DFT results

According to r2SCAN, one additional H atom incorporated in an amorphous Ta50N32O18 matrix (in one cell, at the most stable site, with nearby atoms Ta 1.94, Ta 1.97, O 2.28 Å away) (remark: a learned potential made the glass) has a Bader charge on H of -0.47 e, a rough estimate of the partial volume of hydrogen of -1.3 Å³ and a largest displacement of any host atom (here Ta) of 0.12 Å.